HSE predicts that In on Hf's site next to interstitial H in monoclinic HfO2 (P21/c) (charge -1, spin 1/2, about C1 symmetry, nucleus: Hf with 7 O at 2.05 to 2.23 Å, 3.35 Å from the atom with the most spin) (remark: hardly checked against measurements for such a metal; this charge is never the stable one; the orbital term is left out, and may be large; the isotropic part lacks core polarization) has a ¹⁷⁷Hf Fermi contact hyperfine interaction of 18.0 MHz and a ¹⁷⁷Hf anisotropic hyperfine parameter b (A∥ = a + 2b) of -0.89 MHz.